DFT results

SrCaTi₂O₆ in I4̄2m, biaxial ε∥ = -1.2%, (001) plane by r2SCAN+D3(BJ)-ATM → lowest optical phonon frequency at Γ (imaginary shown as negative) -28.78 1/cm, direction-averaged optical dielectric constant 5.637, directionally averaged long-wavelength refractive index 2.374, ne − no -0.007
YAlBN₃ in P3m1 by LDA → me* 0.32 m_0
GeInSbS4 in I-4m2 by PET-MAD-S 1.6 (machine-learned potential) → E_form -0.33 eV per atom
SrBaNb₂O₆ in P4/mmm by LDA → E_form -3.29 eV per atom
Ce₄AuPdCu₂ in Pmmm by PET-OMat-S (machine-learned potential) → E_form -0.30 eV per atom
MgZn5O6 in R3 by rigid-ion Morse (force field) → volume per atom 11.7 A^3/atom
BaTiS₃ in P6₃/mmc by r2SCAN+D3(BJ)-ATM (remark: doubtful: it includes the strain energy of another functional's geometry) → E_form -2.02 eV per atom
CdMnSe₂ in Pm, biaxial ε∥ = +3%, (100) plane by r2SCAN → hole effective mass (harmonic mean over directions) 0.446 m_0, largest local magnetic moment (spin contribution) 4.409 μ_B, strain energy 12.51 meV per atom, avg. in-plane stress (+ = tension) 2.440 GPa
Cd₃S₂Se in P3m1 by LDA → cell parameter a 4.121 angstrom, c lattice constant 10.11 angstrom, crystal density 5.364 g cm⁻³, average nearest-neighbor distance 2.505 angstrom
BaPbSn₂O₆ in P4/mmm by MACE-MPA-0 (machine-learned potential) → volume per atom 14.3 A^3/atom
ordered K₀.₅Rb₀.₅Au in Fm3̄m by PBE → G_Hill 7.25 GPa, Hill Young's modulus EH 18.38 GPa, single-crystal elastic constant C11 23.11 GPa, single-crystal elastic constant C12 8.20 GPa, single-crystal elastic constant C44 7.12 GPa, Poisson's ratio (Hill) 0.267
ordered NiSi₀.₂₅Ge₀.₇₅ in Pm, [001], [010] shear strain component = +3.6% by WC → mean density of states in a window of roughly ±0.2 eV centred on EF 0.301 states/eV per atom